[DFT (PBEsol)] Ru (space group P63/mmc), solute Mn on the (0001) surface, unreconstructed, with the A step (close-packed, with a square microfacet), on the vicinal (01-19) surface with terraces 10.5 Å wide on average, between A and B steps in turn, one Mn per 8.1 Å of step, with Mn in place of a step-edge Ru atom: height h above the ideal (unrelaxed) step edge = -0.11 Å, lateral distance from the unrelaxed step edge (positive towards the lower terrace) = -0.06 Å, minimum Mn-Ru distance = 2.53 Å